Simulation summary

formula, symmetry, case, method, calculated band gap [eV]
BaCu2InSe3S, Cm, "ε_[010] = -4.5%, uniaxial", r2SCAN, 0.00